DFT results

According to r2SCAN meta-GGA, Ag₂CaGeS₄ (space group I222) has a hole mass (along c) of 0.30 m_e, a hole mass (along a) of 0.35 m_e and a hole mass (along b) of 1.3 m_e.